Calculated properties

GGA-PBEsol run on In2SbAs (P-4m2) finished: formation energy = -0.11 eV/atom
PBE+U run on ordered Sn0.25Si0.5Ge0.25O2 (P-4m2) finished: theoretical smallest direct gap = 3.163 eV
r²SCAN run on NaLaFeTaO6 (F-43m), at 9 GPa finished: density of states within about 0.2 eV of the Fermi level = 0.379 states/eV per atom, spin polarisation near the Fermi level = -100 %, largest spin moment on one atom = 0.911 μB
GGA-PBE run on Ga2NP (R3m), at 12 GPa finished: volume = 14.7 Å³/atom